Calculations on Pt5CdAs (P4/mmm) with DFT-r2SCAN yield a unit cell dimension a of 3.982 Å and a lattice constant c of 7.225 Å.

With r²SCAN ΔSCF on r²SCAN+rVV10 geometries, we obtain for an O atom (in C9H9O3Ru; bonded to C; O-C 1.17 Å; one of 2 alike) of the adsorbed product of the step Ru(dmbd)(CO)3 → C9H9O3Ru* + H* (Ru(dmbd)(CO)3 dissociates at a C-H bond of one of the diene's methyls; dmbd = 2,3-dimethylbutadiene) on adsorbate-free Pt (111) facet (coverage 0.94 per nm²) (remark: its lab check passed, but had no case like this; the program warned about the relaxation's electronic state; the product may have lower forms) an O 1s binding energy (referenced to the Fermi level, calibrated to one measured line) of 531.14 eV.

With LC-ωPBE-D3(BJ)/SMD//B3LYP-D4, we obtain for Si–O bond cleavage in the silicon oxynitride cluster model Si(OSiH₃)₂(NH₂)-OSiH₃ by F⁻ in aqueous solution (3 further explicit waters, etchant at 1 mol/L, associative path) (remark: this method missed its lab check) a Δ‡G at 25 °C (greatest increase from the reactants or any preceding local minimum) of 82.3 kJ mol⁻¹ and a log10(k_Eyring/s⁻¹) per bond at 25 °C with 1 mol/L etchant of -1.6.

Calculations on the gas-phase dissociative ionization e⁻ + Mo(NtBu)F2 → MoF2⁺ + NtBu + 2 e⁻ with ωB97M-V//ωB97X-D3(BJ) (remark: not checked against measurements) yield a 0 K thermochemical limit for the reaction of 13.45 eV.

With LAK + Landauer transport, we obtain for Ti substituting for Si at the asymmetric 82° grain boundary (-1 3 -2)/(-1 0 1) in C54 TiSi2 (lowest arrangement found, 9.93 antisite atoms per nm², with a the shortest axis and c the longest) (remark: the same calculation in r2SCAN missed its lab check on pure metals' clean boundaries; a lower structure may exist; may depend on the cell's size) an area-normalized resistance of 3.33 fΩ m², a mean electron reflectance with the (1̄ 3 2̄) grain as the incident side of 67.7 %, a mean electron reflectance with the (1̄ 0 1) grain as the incident side of 68.5 % and a specific Landauer conductance (per unit area) of 0.2045 ×10¹⁵ S/m².

Calculations on a N_O center in InGaZnO₄ (indium gallium zinc oxide) (#10) (Ga and Zn ordered in rows, charge 0, spin 1/2, on the O site with 2 Ga and 2 Zn at a mean 2.03 Å, about Cs symmetry, nucleus: Ga with 4 O at 1.87 to 2.20 Å and 1 N at 1.92 Å, 1.92 Å from the atom with the most spin, mean of 2 alike) with r²SCAN on HSE06 geometries yield a site spin magnetisation (Voronoi-cell integration) of -0.009 electrons.

Calculations on the electron-induced ion-pair dissociation of gaseous CuCl(OH₂) into H₂O⁺ and CuCl⁻ with PBE0-D3(BJ)//ωB97X-D3(BJ) (remark: not checked against measurements) yield a 0 K thermochemical limit for the reaction of 12.17 eV.

Calculations on CC(O)CC(C)O(ads) → CC(O)CCO(ads) + C(ads) on Mo(321) with RPBE//rev-vdW-DF2 (remark: not checked against measurements) yield a reaction energy with each species adsorbed separately of -0.10 eV.

Calculations on the Si–As pair (neutral atoms, isolated) (lowest electronic state found, spin-unrestricted) with scalar-relativistic r²SCAN yield a twice the total spin projection (2S_z) at 1.1 Å of 1, a twice the total spin projection (2S_z) at 1.2 Å of 1, a twice the total spin projection (2S_z) at 1.3 Å of 1, a twice the total spin projection (2S_z) at 1.4 Å of 1, a twice the total spin projection (2S_z) at 1.5 Å of 1 and a twice the total spin projection (2S_z) at 1.6 Å of 1.

With r²SCAN+rVV10, we obtain for perovskite SrTiO3 with 1 La for Sr and 1 Sc for Ti in 8 formula units (one quasi-random cell, stress-free) (remark: not checked against measurements) an E_form from 0.875 perovskite-type SrTiO₃ and 0.125 perovskite-type LaScO₃ of 25.8 meV per formula unit.

Calculations on the gas-phase reaction WCl5 + SiH4 → WHCl4 + SiH3Cl with r²SCAN-D4//PBE0-D3(BJ) (remark: not checked against measurements; spin-orbit coupling is treated only roughly) yield a single-step enthalpy barrier at 298 K from separated reactants of 62.6 kJ mol⁻¹.

With ωB97M-V//r²SCAN+rVV10, we obtain for the etch step (*Si)2(*SiH)SiH + MeOH(g) → (*Si)2(*SiH)Si(OCH3) + H2(g) (MeOH replacing H) on Si(100)(2×1)-H, one H atop each dimer atom (1.18 nm² cell) (remark: not checked against measurements) an adsorption energy before reaction (negative if bound) of -0.34 eV, a net reaction energy including product desorption, relative to the separated reactants of -0.73 eV, an E(adsorbed products) − E(separated reactants) of -0.80 eV and an E_des(product) of 0.07 eV.